Compound; Symmetry; Case; Method; Remark; Result; experimental value
Nb₃Hg; Pm3̄n; -; DFT (PBEsol); without LO-TO splitting; ω_max(Γ) 208 cm^-1; -
Mg₃Zn₃SSe₂Te₃; Pm; -; DFT (r2SCAN); -; heat of formation -1.0 eV/atom; -
CoP; I4₁md; -; DFT (PBEsol); -; "ρ 6.512 g cm⁻³; avg. NN distance r_NN 2.258 Å; unit-cell parameter a 2.863 Å; c lattice constant 11.19 Å; Co-site bond length averaged over the 6 nearest neighbours 2.271 Å"; CoP (MnP type, Pnma): density 6.24 g/cm³
CdAlSbS; R3m; -; DFT (r2SCAN); -; atomic volume 27 A^3/atom; -
P₂OS₂; Cmc2₁; -; r2SCAN+D3(BJ); -; atomic volume 20 A^3/atom; -
Nb8Ag; I4/mmm; +1% biaxial strain in the (001) plane, other dimensions held; DFT (r2SCAN); without LO-TO splitting; ω_max(Γ) 220 cm^-1; -
NaSbTe2; P4mm; -; TASK; doubtful: the gap is so narrow that the bands may be inverted; directionally averaged hole effective mass (harmonic mean) 0.053 m_0; -
In₂Al₅As₄Bi₃; R3m; -; MACE-MPA-0 (machine-learned potential); -; lowest optical-branch frequency at the BZ center (negative for an imaginary mode) 17.91 cm^-1; -
delafossite PtCoO₂; -; +1.5% [11̄00]/[112̄0] shear strain; PET-OMAD-S (machine-learned potential); -; "strain energy 0.823 meV per atom; σ_shear 1.705 GPa"; -
InAl₃AsSb₃; R3m; fixed GaAl₃AsSb₃ cell; GW (G₀W₀@r2SCAN); -; computed band gap 0.7 eV; -
HgZn₃S₃Se; R3m; -; DFT (PBEsol); -; compression modulus 70 GPa; -
ZrMoSe3Te; P3m1; -; rVV10; -; heat of formation -0.7 eV/atom; -